[PBE0-D3(BJ)/SMD//B3LYP-D4] H₃PO₄-assisted hydrolysis of the Si–Si bond in the silicon cluster model Si(SiH₃)(OH)₂-SiH₃ in aqueous solution, 3 additional explicit water molecules, 1 M etchant, direct pathway without adduct formation (remark: this method missed its lab check): relative Gibbs energy of the pre-reactive complex (25 °C, separated reactants as zero) = 9.4 kJ mol⁻¹, G(TS1) − G(separated reactants) for Si–O formation, Si–Si cleavage and H transfer at 25 °C = 90.0 kJ mol⁻¹, intermediate free energy referenced to the free reactants (bond broken, entering group bonded to the centre, 25 °C) = 80.4 kJ mol⁻¹, TS2 free energy vs. free reactants (3 H transfers, 25 °C) = 80.9 kJ mol⁻¹, G(product complex) − G(separated reactants) at 25 °C = -83.3 kJ mol⁻¹
[ωB97M-V/SMD//B3LYP-D4] the aqueous cleavage of the Si-Cl bond of Si(OH)3-Cl by HF, 3 further explicit waters, etchant at 1 mol/L, direct path with no adduct (remark: this method missed its lab check): relative Gibbs energy of the pre-reactive complex (25 °C, separated reactants as zero) = 18.5 kJ mol⁻¹, relative Gibbs energy of the TS at 25 °C (Si-F formation, Si-Cl cleavage and 2 H transfers, separated reactants = 0) = 46.1 kJ mol⁻¹, G(product complex) − G(separated reactants) at 25 °C = -30.9 kJ mol⁻¹
[ωB97M-V/SMD//B3LYP-D4] the aqueous cleavage of the Ti-N bond of Ti(OOH)(OH)2-NHTi(OH)3 (a cluster model of titanium nitride in peroxide) by HF with H3O⁺, 3 further explicit waters, etchant at 1 mol/L, its parts already together, a path on which the metal first binds the new group (remark: this method missed its lab check; includes the metal's uptake of water; the metal may hold too few waters; forms with a further bridge, which can be much lower, were left out): relative Gibbs energy of the pre-reactive complex (25 °C, separated reactants as zero) = -10.9 kJ mol⁻¹, Gibbs free energy difference ΔG at 25 °C of transition state 1 (Ti-F formation accompanied by H transfer) with respect to the sum of the isolated reactants = -1.9 kJ mol⁻¹, Gibbs free energy of the intermediate (bond intact, new non-water ligand on the metal) relative to the separated reactants at 25 °C = -57.2 kJ mol⁻¹, G(product complex) − G(separated reactants) at 25 °C = -92.2 kJ mol⁻¹
[LC-ωPBE-D3(BJ)/SMD//B3LYP-D4] the aqueous oxidation of the In-P bond of InCl2(H2O)-PH2 (a cluster model of InP) by Br2, 3 further explicit waters, etchant at 1 mol/L, multistep oxidation (remark: this method missed its lab check; includes the metal's uptake of water; the metal may hold too few waters): relative Gibbs energy of the pre-reactive complex (25 °C, separated reactants as zero) = 13.7 kJ mol⁻¹, Gibbs energy of the intermediate relative to the separated reactants (with the bond whole and no new group other than water on the metal after the oxidant has split, 25 °C) = -173.4 kJ/mol, G(product complex) − G(separated reactants) at 25 °C = -254.8 kJ mol⁻¹
[PBE0-D3(BJ)/SMD//B3LYP-D4] Ge–Si bond oxidation in Ge(GeH₃)(SiH₃)(OH)-SiH₃ (SiGe model cluster) by aqueous HO₂⁻, 3 additional explicit water molecules, 1 M etchant, stepwise oxidation (remark: this method missed its lab check): relative Gibbs energy of the pre-reactive complex (25 °C, separated reactants as zero) = 4.3 kJ mol⁻¹, relative Gibbs energy of TS1 (Si-O formation, 25 °C, separated reactants taken as zero) = 24.3 kJ mol⁻¹, G(INT1) − G(separated reactants) at 25 °C with the bond intact = 7.1 kJ mol⁻¹, Gibbs free energy change ΔG on going from the separated reactants to the second TS (Ge–Si scission) at 25 °C = 32.6 kJ mol⁻¹, relative Gibbs free energy of intermediate 2 at 25 °C (bond broken and not replaced, separated reactants = 0) = 0.5 kJ mol⁻¹, Gibbs energy of the third transition state relative to the separated reactants (Ge-O forms and O-O breaks, 25 °C) = 39.5 kJ/mol
[DLPNO-CCSD(T)/CBS//B3LYP-D4 plus ωB97M-V/SMD solvation] aqueous-phase Si–C bond cleavage by H2O in Si(OH)₂F-CH₂SiH₃ (SiC or SiCO cluster model), extra explicit H2O: 3, medium: pure water, mechanism: associative (remark: this method missed its lab check): relative Gibbs energy of the pre-reactive complex (25 °C, separated reactants as zero) = 12.7 kJ mol⁻¹, G(adduct intermediate) − G(separated reactants) at 25 °C = 92.2 kJ mol⁻¹, free energy of the second transition state (Si–C bond breaking, 3 hydrogen transfers) with respect to the isolated reactants at 25 °C = 184.9 kJ mol⁻¹, G(product complex) − G(separated reactants) at 25 °C = -65.4 kJ mol⁻¹
[ωB97M-V/SMD//B3LYP-D4] Si–Si bond oxidation by HO₂⁻ in water at a SiH₂-Si edge site of the H-capped Si10 cage cluster modeling Si(100), 3 additional explicit water molecules, 1 M etchant, stepwise oxidation (remark: this method missed its lab check): relative Gibbs energy of the pre-reactive complex (25 °C, separated reactants as zero) = 26.0 kJ mol⁻¹, relative Gibbs energy of TS1 (Si-O formation, 25 °C, separated reactants taken as zero) = 32.4 kJ mol⁻¹, G(adduct intermediate) − G(separated reactants) at 25 °C = 13.4 kJ mol⁻¹, ΔG‡ of TS2 measured from the separated reactants at 25 °C (Si–O formation with Si–Si and O–O scission) = 45.0 kJ mol⁻¹, G(product complex) − G(separated reactants) at 25 °C = -460.1 kJ mol⁻¹
[r2SCAN-D4/SMD//B3LYP-D4] Si(OH)₃–NHSi(CH₃)₃ + H2O (aqueous Si–N cleavage, SiCN cluster model), extra explicit H2O: 3, medium: pure water, mechanism: associative (remark: this method missed its lab check): relative Gibbs energy of the pre-reactive complex (25 °C, separated reactants as zero) = 4.5 kJ mol⁻¹, relative Gibbs free energy of TS1 (Si-O bond forming and 2 H transfers, 25 °C, separated reactants set to zero) = 68.0 kJ mol⁻¹, G(adduct intermediate) − G(separated reactants) at 25 °C = 16.0 kJ mol⁻¹, Gibbs free energy change ΔG on going from the separated reactants to the second TS (Si–N scission) at 25 °C = 20.2 kJ mol⁻¹, G(product complex) − G(separated reactants) at 25 °C = -32.7 kJ mol⁻¹
[LC-ωPBE-D3(BJ)/SMD//B3LYP-D4] WO₂(OH)–OWO₂OH + H₃O⁺(aq) (W–O acid hydrolysis, WO₃ cluster model), 3 additional explicit water molecules, 1 M etchant, hydrolysis (remark: this method missed its lab check; probably too high, as the hydronium must stay beside the bond; includes the metal's uptake of water; the metal may hold too few waters; forms with a further bridge, which can be much lower, were left out): relative Gibbs energy of the pre-reactive complex (25 °C, separated reactants as zero) = -1.0 kJ mol⁻¹, ΔGTS relative to the free reactants for W–O bond scission at 25 °C = 48.2 kJ mol⁻¹, G(product complex) − G(separated reactants) at 25 °C = 40.0 kJ mol⁻¹
[r2SCAN-D4/SMD//B3LYP-D4] aqueous cleavage of the Sn-O bond of Sn(OH)3-OSn(OH)2CH3 (a cluster model of a tin-oxo resist) by HF with H3O⁺, pathway with the new ligand coordinating to the metal first, 3 additional explicit waters, preformed etchant complex at 1 mol/L (remark: this method missed its lab check; includes the metal's uptake of water; the metal may hold too few waters; forms with a further bridge, which can be much lower, were left out): relative Gibbs energy of the pre-reactive complex (25 °C, separated reactants as zero) = -96.6 kJ mol⁻¹, relative Gibbs energy of TS1 (Sn-F formation, 25 °C, separated reactants taken as zero) = -50.0 kJ mol⁻¹, ΔG of the first intermediate (bond unbroken, new non-aqua ligand on the metal) vs. separated reactants at 25 °C = -109.1 kJ mol⁻¹, TS2 free energy vs. free reactants (2 H transfers, 25 °C) = -98.8 kJ mol⁻¹, ΔG of the second intermediate vs. separated reactants (bond intact, new ligand other than H2O on the metal, 25 °C) = -115.9 kJ mol⁻¹, G(TS3, Sn-O breaking) − ΣG(isolated reactants) at 25 °C = -78.7 kJ mol⁻¹
[r2SCAN-D4/SMD//B3LYP-D4] aqueous cleavage of the Ti-N bond of Ti(OOH)(OH)2-NHTi(OH)3 (a cluster model of titanium nitride in peroxide) by H3PO4, explicit solvation by 3 further H2O, 1 mol dm⁻³ etchant, mechanism in which the metal first coordinates the new ligand (remark: this method missed its lab check; includes the metal's uptake of water; the metal may hold too few waters; forms with a further bridge, which can be much lower, were left out): relative Gibbs energy of the pre-reactive complex (25 °C, separated reactants as zero) = -18.0 kJ mol⁻¹, relative Gibbs energy of TS1 (Ti-O formation, 25 °C, separated reactants taken as zero) = 24.9 kJ mol⁻¹, ΔG of the first intermediate (bond unbroken, new non-aqua ligand on the metal) vs. separated reactants at 25 °C = 11.1 kJ mol⁻¹, ΔG of the second intermediate vs. separated reactants (bond intact, new ligand other than H2O on the metal, 25 °C) = -42.7 kJ mol⁻¹, G(TS3, Ti-N breaking) − ΣG(isolated reactants) at 25 °C = -12.1 kJ mol⁻¹, G(product complex) − G(separated reactants) at 25 °C = -94.2 kJ mol⁻¹
[LC-ωPBE-D3(BJ)/SMD//B3LYP-D4] the aqueous cleavage of the Si-O bond of Si(CH3)3-OSiH3 (a cluster model of a low-k organosilicate) by HF2⁻ with NH4⁺, 3 further explicit waters, etchant at 1 mol/L, its parts already together, direct path with no adduct (remark: this method missed its lab check): relative Gibbs energy of the pre-reactive complex (25 °C, separated reactants as zero) = 32.2 kJ mol⁻¹, Gibbs free energy of the transition state (Si–F formation, Si–O cleavage and H transfer) relative to the separated reactants at 25 °C = 77.9 kJ mol⁻¹, G(product complex) − G(separated reactants) at 25 °C = 22.5 kJ mol⁻¹
[LC-ωPBE-D3(BJ)/SMD//B3LYP-D4] HF attack on the germanium model cluster GeH(GeH₃)F-GeH₃ with Ge–Ge bond rupture in aqueous solution, with 3 extra explicit water molecules and 1 M etchant, via an associative route (remark: this method missed its lab check): relative Gibbs energy of the pre-reactive complex (25 °C, separated reactants as zero) = 24.7 kJ mol⁻¹, Gibbs free energy at 25 °C of adduct intermediate Int1 referenced to the infinitely separated reactants = 45.3 kJ mol⁻¹, ΔG of the second intermediate vs. separated reactants (bond broken, new group bound to the center, 25 °C) = 163.5 kJ mol⁻¹, G(product complex) − G(separated reactants) at 25 °C = 16.2 kJ mol⁻¹
[PBE0-D3(BJ)/SMD//B3LYP-D4] aqueous cleavage of the Si-O bond of Si-OH at a corner of the cube Si8O12, whose other corners bear H (a cluster model of SiO2) by HF2⁻, with 3 extra explicit water molecules and 1 M etchant, via an associative route (remark: this method missed its lab check): relative Gibbs energy of the pre-reactive complex (25 °C, separated reactants as zero) = 16.7 kJ mol⁻¹, G(adduct intermediate) − G(separated reactants) at 25 °C = 21.1 kJ mol⁻¹, Gibbs free energy change ΔG on going from the separated reactants to the second TS (Si–O scission) at 25 °C = 63.7 kJ mol⁻¹, G(product complex) − G(separated reactants) at 25 °C = -9.5 kJ mol⁻¹
[PBE0-D3(BJ)/SMD//B3LYP-D4] the aqueous cleavage of the Si-Ge bond of SiH(GeH3)(OH)-GeH3 (a cluster model of SiGe) by HF, 3 further explicit waters, etchant at 1 mol/L, associative path (remark: this method missed its lab check): relative Gibbs energy of the pre-reactive complex (25 °C, separated reactants as zero) = 12.1 kJ mol⁻¹, relative Gibbs free energy of TS1 (Si-F bond forming and 2 H transfers, 25 °C, separated reactants set to zero) = 58.0 kJ mol⁻¹, Gibbs free energy at 25 °C of adduct intermediate Int1 referenced to the infinitely separated reactants = 53.1 kJ mol⁻¹, Gibbs free energy change ΔG on going from the separated reactants to the second TS (Si–Ge scission) at 25 °C = 70.9 kJ mol⁻¹, ΔG of the second intermediate vs. separated reactants (bond broken, new group bound to the center, 25 °C) = 58.0 kJ mol⁻¹, G(product complex) − G(separated reactants) at 25 °C = -63.1 kJ mol⁻¹
[ωB97M-V/C-PCM//B3LYP-D4] aqueous oxidation of the Si-H bond of SiH-H on an edge of a ten-atom cage cut from silicon and capped with H, as on a (100) face (a cluster model of silicon) by HO2⁻, 3 additional explicit water molecules, 1 M etchant, stepwise oxidation (remark: this method missed its lab check): relative Gibbs energy of the pre-reactive complex (25 °C, separated reactants as zero) = 27.0 kJ mol⁻¹, relative Gibbs energy of TS1 (Si-O formation, 25 °C, separated reactants taken as zero) = 33.4 kJ mol⁻¹, G(adduct intermediate) − G(separated reactants) at 25 °C = 5.6 kJ mol⁻¹, G(product complex) − G(separated reactants) at 25 °C = -413.0 kJ mol⁻¹
[PBE0-D3(BJ)/SMD//B3LYP-D4] OH⁻-induced splitting of Si(NH₂)₃-NHCH₃ (SiCN model cluster) at its Si–N bond under aqueous conditions, with 3 extra explicit water molecules and 1 M etchant, via an associative route (remark: this method missed its lab check): relative Gibbs energy of the pre-reactive complex (25 °C, separated reactants as zero) = 21.0 kJ mol⁻¹, relative Gibbs energy of TS1 (Si-O formation, 25 °C, separated reactants taken as zero) = 78.3 kJ mol⁻¹, Gibbs free energy at 25 °C of adduct intermediate Int1 referenced to the infinitely separated reactants = 44.3 kJ mol⁻¹, ΔG(separated reactants → adduct Int2) at 25 °C = 27.4 kJ mol⁻¹, G(product complex) − G(separated reactants) at 25 °C = -30.5 kJ mol⁻¹
[LC-ωPBE-D3(BJ)/SMD//B3LYP-D4] wet-etch step in which aqueous F⁻ breaks the Si-Ge bond of the SiGe cluster model SiH₂(GeH₃)-GeH₃, with 3 extra explicit water molecules and 1 M etchant, via an associative route (remark: this method missed its lab check): relative Gibbs energy of the pre-reactive complex (25 °C, separated reactants as zero) = 34.8 kJ mol⁻¹, relative Gibbs energy of TS1 (Si-F formation, 25 °C, separated reactants taken as zero) = 66.1 kJ mol⁻¹, Gibbs free energy at 25 °C of adduct intermediate Int1 referenced to the infinitely separated reactants = 60.3 kJ mol⁻¹, ΔG of the second intermediate vs. separated reactants (bond broken, new group bound to the center, 25 °C) = 96.0 kJ mol⁻¹, free energy of the third intermediate, with the bond cleaved and a new group attached to the centre, with respect to the isolated reactants at 25 °C = 92.5 kJ mol⁻¹, G(TS4) − G(separated reactants) for H transfer at 25 °C = 95.7 kJ mol⁻¹
[PBE0-D3(BJ)/SMD//B3LYP-D4] the aqueous cleavage of the Si-O bond of Si(CH2Cl)(OH)2-OSiH3 (a cluster model of a low-k film or a silane's monolayer) by OH⁻, 3 further explicit waters, etchant at 1 mol/L, associative path (remark: this method missed its lab check): relative Gibbs energy of the pre-reactive complex (25 °C, separated reactants as zero) = -13.7 kJ mol⁻¹, Gibbs free energy difference ΔG at 25 °C of transition state 1 (Si-O formation accompanied by H transfer) with respect to the sum of the isolated reactants = 45.9 kJ mol⁻¹, G(adduct intermediate) − G(separated reactants) at 25 °C = 14.1 kJ mol⁻¹, Gibbs free energy change ΔG on going from the separated reactants to the second TS (Si–O scission) at 25 °C = 34.5 kJ mol⁻¹, G(product complex) − G(separated reactants) at 25 °C = -19.2 kJ mol⁻¹
[LC-ωPBE-D3(BJ)/SMD//B3LYP-D4] aqueous-phase attack of the OH⁻ ion that cleaves the Si–N bond of Si(NHSiH₃)₂(OH)-NHSiH₃ (a cluster representing silicon nitride), with 3 extra explicit water molecules and 1 M etchant, via an associative route (remark: this method missed its lab check): relative Gibbs energy of the pre-reactive complex (25 °C, separated reactants as zero) = -6.6 kJ mol⁻¹, relative Gibbs energy of TS1 (Si-O formation, 25 °C, separated reactants taken as zero) = 55.5 kJ mol⁻¹, Gibbs free energy at 25 °C of adduct intermediate Int1 referenced to the infinitely separated reactants = 27.5 kJ mol⁻¹, ΔG(separated reactants → TS2) at 25 °C (H transfer) = 55.6 kJ mol⁻¹, ΔG(separated reactants → adduct Int2) at 25 °C = 57.4 kJ mol⁻¹, G(product complex) − G(separated reactants) at 25 °C = -29.3 kJ mol⁻¹
[r2SCAN-D4/SMD//B3LYP-D4] Si(OH)₂F–OSiH₃ + H₃O⁺(aq) (Si–O acid hydrolysis, SiO₂ cluster model), with 2 extra explicit water molecules and 1 M etchant, via an associative route (remark: this method missed its lab check; probably too high, as the hydronium must stay beside the bond): relative Gibbs energy of the pre-reactive complex (25 °C, separated reactants as zero) = 17.7 kJ mol⁻¹, Gibbs free energy difference ΔG at 25 °C of transition state 1 (Si-O formation accompanied by H transfer) with respect to the sum of the isolated reactants = 77.5 kJ mol⁻¹, Gibbs free energy at 25 °C of adduct intermediate Int1 referenced to the infinitely separated reactants = 73.9 kJ mol⁻¹, ΔG(separated reactants → adduct Int2) at 25 °C = 75.2 kJ mol⁻¹, G(TS3, Si-O breaking) − ΣG(isolated reactants) at 25 °C = 76.1 kJ mol⁻¹, G(product complex) − G(separated reactants) at 25 °C = 46.9 kJ mol⁻¹
[LC-ωPBE-D3(BJ)/SMD//B3LYP-D4] aqueous-phase rupture of the Zr–N linkage in ZrF₃-NHZr(OH)₃, a molecular model of surface-oxidised zirconium nitride, by H₂O₂ whose O–O bond stays unbroken, explicit solvation by 3 further H2O, 1 mol dm⁻³ etchant, mechanism in which the metal first coordinates the new ligand (remark: this method missed its lab check; includes the metal's uptake of water; the metal may hold too few waters; forms with a further bridge, which can be much lower, were left out): relative Gibbs energy of the pre-reactive complex (25 °C, separated reactants as zero) = -158.4 kJ mol⁻¹, relative Gibbs energy of TS1 (Zr-O formation, 25 °C, separated reactants taken as zero) = -126.2 kJ mol⁻¹, ΔG of the first intermediate (bond unbroken, new non-aqua ligand on the metal) vs. separated reactants at 25 °C = -147.5 kJ mol⁻¹, ΔG of the second intermediate vs. separated reactants (bond intact, new ligand other than H2O on the metal, 25 °C) = -167.2 kJ mol⁻¹, Gibbs energy of the third transition state relative to the separated reactants (Zr-O forms and Zr-N breaks, 25 °C) = -113.4 kJ/mol, G(product complex) − G(separated reactants) at 25 °C = -202.0 kJ mol⁻¹
[PBE0-D3(BJ)/SMD//B3LYP-D4] Ge-O bond breaking by H₂O₂(aq), without O-O scission, in GeO₂ modeled as a GeCl₃-OGeH₃ cluster, with 3 extra explicit water molecules and 1 M etchant, via an associative route (remark: this method missed its lab check): relative Gibbs energy of the pre-reactive complex (25 °C, separated reactants as zero) = 29.8 kJ mol⁻¹, relative Gibbs energy of TS1 (Ge-O formation, 25 °C, separated reactants taken as zero) = 50.9 kJ mol⁻¹, Gibbs free energy at 25 °C of adduct intermediate Int1 referenced to the infinitely separated reactants = 32.8 kJ mol⁻¹, ΔG(separated reactants → TS2) at 25 °C (H transfer) = 44.4 kJ mol⁻¹, ΔG(separated reactants → adduct Int2) at 25 °C = 38.2 kJ mol⁻¹, ΔG(TS3, H transfer) vs. separated reactants at 25 °C = 44.8 kJ mol⁻¹
[ωB97M-V/SMD//B3LYP-D4] Si(OH)₃–GeH₃ + H2O (aqueous Si–Ge cleavage, SiGe cluster model), extra explicit H2O: 3, medium: pure water, mechanism: associative (remark: this method missed its lab check): relative Gibbs energy of the pre-reactive complex (25 °C, separated reactants as zero) = 15.9 kJ mol⁻¹, Gibbs free energy at 25 °C of adduct intermediate Int1 referenced to the infinitely separated reactants = 54.6 kJ mol⁻¹, ΔG‡ of the second TS (Si–Ge scission with H transfer, 25 °C) measured from the separated reactants = 79.6 kJ mol⁻¹, ΔG of the second intermediate vs. separated reactants (bond broken, new group bound to the center, 25 °C) = 50.7 kJ mol⁻¹, G(product complex) − G(separated reactants) at 25 °C = -83.2 kJ mol⁻¹
[r2SCAN-D4/SMD//B3LYP-D4] rupture of the silicon–carbon bond of the low-k organosilicate model compound Si(CH₃)₂(OH)-CH₃ by the OH⁻ anion in an aqueous medium, 3 additional explicit water molecules, 1 M etchant, direct pathway without adduct formation (remark: this method missed its lab check): relative Gibbs energy of the pre-reactive complex (25 °C, separated reactants as zero) = 1.9 kJ mol⁻¹, Gibbs energy of the transition state relative to the separated reactants (Si-O forms, Si-C breaks and H transfer, 25 °C) = 147.8 kJ/mol, G(product complex) − G(separated reactants) at 25 °C = -95.5 kJ mol⁻¹
[PBE0-D3(BJ)/SMD//B3LYP-D4] the aqueous cleavage of the Ge-H bond of GeH(GeH3)2-H (a cluster model of germanium) by HF, 4 further explicit waters, etchant at 1 mol/L, direct path with no adduct (remark: this method missed its lab check): relative Gibbs energy of the pre-reactive complex (25 °C, separated reactants as zero) = 24.7 kJ mol⁻¹, ΔG(separated reactants → TS) at 25 °C for Ge–H rupture accompanied by Ge–F formation and 5 H transfers = 138.7 kJ mol⁻¹, G(product complex) − G(separated reactants) at 25 °C = 34.4 kJ mol⁻¹
[LC-ωPBE-D3(BJ)/SMD//B3LYP-D4] the aqueous cleavage of the Si-O bond of Si(OH)3-OH by HF with H3PO4, 3 further explicit waters, etchant at 1 mol/L, its parts already together, associative path (remark: this method missed its lab check): relative Gibbs energy of the pre-reactive complex (25 °C, separated reactants as zero) = 22.1 kJ mol⁻¹, Gibbs free energy difference ΔG at 25 °C of transition state 1 (Si-F formation accompanied by H transfer) with respect to the sum of the isolated reactants = 59.7 kJ mol⁻¹, Gibbs free energy at 25 °C of adduct intermediate Int1 referenced to the infinitely separated reactants = 32.8 kJ mol⁻¹, ΔG(separated reactants → adduct Int2) at 25 °C = 22.9 kJ mol⁻¹, G(TS3, Si-O breaking) − ΣG(isolated reactants) at 25 °C = 32.8 kJ mol⁻¹, G(product complex) − G(separated reactants) at 25 °C = 4.0 kJ mol⁻¹
[LC-ωPBE-D3(BJ)/SMD//B3LYP-D4] aqueous cleavage of the Hf-O bond of Hf(OH)3-OY(OH)2(H2O) (a cluster model of doped or mixed HfO2) by HF, explicit solvation by 3 further H2O, 1 mol dm⁻³ etchant, mechanism in which the metal first coordinates the new ligand (remark: this method missed its lab check; includes the metal's uptake of water; the metal may hold too few waters; forms with a further bridge, which can be much lower, were left out): relative Gibbs energy of the pre-reactive complex (25 °C, separated reactants as zero) = -107.9 kJ mol⁻¹, relative Gibbs energy of TS1 (Hf-F formation, 25 °C, separated reactants taken as zero) = -85.2 kJ mol⁻¹, Gibbs free energy of the intermediate (bond intact, new non-water ligand on the metal) relative to the separated reactants at 25 °C = -153.7 kJ mol⁻¹, Gibbs free energy change ΔG on going from the separated reactants to the second TS (Hf–O scission) at 25 °C = -90.8 kJ mol⁻¹, G(product complex) − G(separated reactants) at 25 °C = -117.5 kJ mol⁻¹
[LC-ωPBE-D3(BJ)/SMD//B3LYP-D4] Si–C bond cleavage in the SiC or SiCO cluster model Si(OH)₃-CH₂SiH₃ by NH₂O⁻ in aqueous solution, with 3 extra explicit water molecules and 1 M etchant, via an associative route (remark: this method missed its lab check): relative Gibbs energy of the pre-reactive complex (25 °C, separated reactants as zero) = -22.7 kJ mol⁻¹, relative Gibbs energy of TS1 (Si-O formation, 25 °C, separated reactants taken as zero) = 22.4 kJ mol⁻¹, G(adduct intermediate) − G(separated reactants) at 25 °C = 14.7 kJ mol⁻¹, Gibbs energy of the Si–C cleavage/H-transfer transition state (TS2) at 25 °C measured from the reactants at infinite separation = 118.1 kJ mol⁻¹, G(product complex) − G(separated reactants) at 25 °C = -79.5 kJ mol⁻¹
[r2SCAN-D4/SMD//B3LYP-D4] combined attack of HF and H₃O⁺ on a Si(OSiH₃)₂(OCH₃)-OSiH₃ cluster representing SiO₂ with Si–O bond rupture in aqueous medium, associative route in 1 M pre-associated etchant with 3 extra explicit solvent waters (remark: this method missed its lab check): relative Gibbs energy of the pre-reactive complex (25 °C, separated reactants as zero) = 19.5 kJ mol⁻¹, relative Gibbs free energy of TS1 (Si-F bond forming and 3 H transfers, 25 °C, separated reactants set to zero) = 61.8 kJ mol⁻¹, Gibbs free energy at 25 °C of adduct intermediate Int1 referenced to the infinitely separated reactants = 28.7 kJ mol⁻¹, TS2 free energy vs. free reactants (2 H transfers, 25 °C) = 45.5 kJ mol⁻¹, ΔG(separated reactants → adduct Int2) at 25 °C = 45.7 kJ mol⁻¹, G(TS3, Si-O breaking) − ΣG(isolated reactants) at 25 °C = 46.7 kJ mol⁻¹
[ωB97M-V/SMD//B3LYP-D4] the aqueous cleavage of the Si-N bond of Si(OSiH3)3-NHSiH3 (a cluster model of silicon oxynitride) by water, 3 further explicit waters, in pure water, associative path (remark: this method missed its lab check): relative Gibbs energy of the pre-reactive complex (25 °C, separated reactants as zero) = 26.2 kJ mol⁻¹, relative Gibbs energy of TS1 (Si-O formation, 25 °C, separated reactants taken as zero) = 48.1 kJ mol⁻¹, Gibbs free energy at 25 °C of adduct intermediate Int1 referenced to the infinitely separated reactants = 45.1 kJ mol⁻¹, ΔG(separated reactants → TS2) at 25 °C (H transfer) = 81.1 kJ mol⁻¹, ΔG(separated reactants → adduct Int2) at 25 °C = 80.8 kJ mol⁻¹, ΔG(separated reactants → adduct IM3) at 25 °C = 23.7 kJ mol⁻¹
[ωB97M-V/SMD//B3LYP-D4] Si–O bond cleavage in Si(OSiH₃)F₂-OSiH₃ (SiO₂ cluster model) by HF with acetic acid in aqueous solution, associative route in 1 M pre-associated etchant with 3 extra explicit solvent waters (remark: this method missed its lab check): relative Gibbs energy of the pre-reactive complex (25 °C, separated reactants as zero) = 26.7 kJ mol⁻¹, relative Gibbs energy of TS1 (Si-F formation, 25 °C, separated reactants taken as zero) = 36.1 kJ mol⁻¹, G(adduct intermediate) − G(separated reactants) at 25 °C = 11.2 kJ mol⁻¹, G(product complex) − G(separated reactants) at 25 °C = 35.7 kJ mol⁻¹